{"compound": "FeSe", "system": "freestanding sheet", "method": "GGA-PBEsol", "remark": "doubtful", "cell parameter a [Å]": 3.624, "mean distance to the closest neighbouring atom [Å]": 2.285, "out-of-plane distance between the outermost atoms [Å]": 2.785}
{"compound": "PbGeAs2", "space_group": "R3m", "system": "keeping the PbSnAs2 lattice", "method": "PBE+D3(BJ)", "theoretical band-gap energy [eV]": 0.0}
{"compound": "GdAg3Si2", "space_group": "P6/mmm", "method": "MACE-MPA-0 (machine-learned potential)", "heat of formation [eV atom⁻¹]": -0.1}
{"compound": "ordered Cs0.5Na0.5F", "space_group": "P4/mmm", "method": "GGA-PBE", "theoretical band-gap energy [eV]": 4.0}